Computed values

formula	symmetry	case	theory	remark	result
Pb3Se2Te	C2/c	-	r2SCAN+rVV10	-	formation enthalpy -0.60 eV per atom
ScGa2Al2N5	R3m	-0.5% biaxial strain in the (0001) plane	HSE12	-	calculated electronic band gap 4.26 eV
Sc2Te2Se	Cc	applied [010]–[001] shear of +1.5%	HSE06	-	calculated minimum direct energy gap 1.342 eV; energy relative to the unstrained structure 0.719 meV per atom; τ 0.544 GPa
LiAlI4 (lithium tetraiodoaluminate)	I-4	-	r2SCAN	-	direction-averaged optical dielectric constant 3.208; mean long-wavelength refractive index 1.791; birefringence Δn (ne − no) 0.023
InSe3	P1	-	rSCAN	-	effective mass of electrons 0.30 mₑ
orthorhombic zinc silicon nitride	Pna2_1	-	optB88-vdW	-	calculated minimum direct energy gap 3.963 eV
BiRbFr2F6	Fm-3m	-	PBEsol	-	direction-averaged optical dielectric constant 2.502; mean long-wavelength refractive index 1.582; birefringence Δn (ne − no) 0.000
CaMg2Se2S	Imm2	-	r2SCAN	-	effective mass of electrons 0.48 mₑ
Ni4Mn3Co	P4/mmm	under uniaxial strain of +1.6% in the [110] direction	PBEsol	not the ground state	⟨ε⊥⟩ -0.548 %
PbFe3Ge2	P-6m2	-	r2SCAN	without LO-TO splitting	highest Γ-point phonon frequency 271 1/cm
AgInSn	Cm	-	PET-OMat-S (machine-learned potential)	-	bulk modulus K 47 GPa
ZnCsP	P6_3/mmc	-	TASK	-	calculated electronic band gap 1.51 eV
CuPtTe4	P2/m	-	WC	-	volume per atom 24.1 A^3/atom
Y2CBr2	R-3m	-	rVV10	-	volume per atom 24.0 A^3/atom
SnPb2SrTe4	P4/mmm	-	PBEsol	-	lowest ω_opt(Γ) (< 0 if imaginary) 17.60 1/cm
Na2KH3	Immm	-	MACE-MPA-0 (machine-learned potential)	-	lowest ω_opt(Γ) (< 0 if imaginary) -82.64 1/cm